Calculated properties

crystal & symmetry & method & formation energy per atom [eV per atom] \\
\hline
orthorhombic Ag$_{4}$NaBr$_{6}$ & Amm2 & r2SCAN+rVV10 & -0.64 \\
RbNaLiAs & R3m & r2SCAN+rVV10 & -0.55 \\